{"formula": "rhombohedral InGa6N7", "sg": "R3m, #160", "case": "uniaxial [1-100] strain of -1%", "xc": "r2SCAN", "volume per atom [Å^3/atom]": 11.9}
{"formula": "trigonal Ir2Co7Ni", "sg": "P3m1, #156", "case": "pressure: 20 GPa", "xc": "LDA", "net magnetic moment μ [Bohr magnetons per atom]": 1.00}
{"formula": "tetragonal Ir2TiCuAl2", "sg": "P4mm, #99", "xc": "PET-OMat-S (machine-learned potential)", "remark": "without LO-TO splitting", "highest optical phonon frequency at Γ [cm^-1]": 363}
{"formula": "BaTa7O9", "sg": "P4/mmm", "xc": "LDA", "remark": "doubtful: it includes the strain energy of another functional's geometry", "formation energy [eV per atom]": -2.67}
{"formula": "rhombohedral Ga4Al3Sb2As5", "sg": "R3m, #160", "xc": "HSE06", "theoretical bandgap energy [eV]": 0.63}
{"formula": "In6N4PAs", "sg": "P3m1", "case": "+1% biaxial strain in the (0001) plane", "xc": "PET-OMAD-S (machine-learned potential)", "total energy per atom referenced to zero strain [meV atom⁻¹]": 1.810, "mean in-plane stress (negative in compression) [GPa]": 1.503}
{"formula": "hexagonal HfIrSi", "sg": "P-62m, #189", "case": "fixed TiIrSi cell", "xc": "MS2", "theoretical bandgap energy [eV]": 0.00, "measured": "unstrained HfIrSi (C37 (Co2Si type), Pnma): band gap 0 eV (a metal, no gap)"}
{"formula": "cubic KBaP", "sg": "F-43m, #216", "case": "under biaxial strain of +2.4% in the (110) plane, other dimensions fixed", "xc": "GW (G0W0@r²SCAN)", "theoretical bandgap energy [eV]": 1.88}
{"formula": "rhombohedral Hf2InN", "sg": "R-3m, #166", "case": "uniaxial [11-20] strain of +2%", "xc": "MS1", "DOS within ~0.2 eV of EF [states/eV per atom]": 0.400, "average Fermi velocity [10⁵ m/s]": 4.564}
{"formula": "InAsO4", "sg": "P21/c", "xc": "vdW-DF-cx", "theoretical bandgap energy [eV]": 0.44}
{"formula": "LuCu6N8", "sg": "Fm-3m", "xc": "PBEsol", "bulk elastic modulus [GPa]": 149}
{"formula": "orthorhombic BaYNaTe3", "sg": "Cmcm, #63", "xc": "PBEsol", "bulk elastic modulus [GPa]": 34}
{"formula": "GaSeS", "sg": "Pmna", "xc": "HSE06", "formation energy [eV per atom]": -0.54}
{"formula": "orthorhombic Mg3MnO4", "sg": "Pmmm, #47", "xc": "rigid-ion Morse (force field)", "volume per atom [Å^3/atom]": 9.9}
{"formula": "orthorhombic ordered In0.25Al0.75Sb0.25As0.75", "sg": "Pmm2, #25", "xc": "PBEsol", "electron band mass [m_0]": 0.09}
{"formula": "hexagonal HfMnC", "sg": "P-62m, #189", "case": "(0001) biaxial strain, ε = -1.6%", "xc": "PBEsol", "volume per atom [Å^3/atom]": 10.6}